Simulation summary

r2SCAN run on Fe7Si6 (space group R-3) finished: formation energy = -0.26 eV per atom
r2SCANh run on MgGa2SiAs4 (space group I-42m) finished: formation energy = -0.45 eV per atom
PBEsol run on TcRuSi (space group I4mm) finished: formation energy = -0.42 eV per atom
r2SCAN run on BiTiWO6 (space group F-43m) finished: formation energy = -2.20 eV per atom
PBEsol run on K2LiVO4 (space group P21/c) finished: formation energy = -2.28 eV per atom
r2SCAN run on Mg5Ga6O14 (space group P-1) finished: formation energy = -2.45 eV per atom
r2SCAN+rVV10 run on ScTh2O2S3 (space group I4/mmm) finished: formation energy = -3.02 eV per atom
HSE06+D3 run on K5TeSe2 (space group I4/m) finished: formation energy = -1.22 eV per atom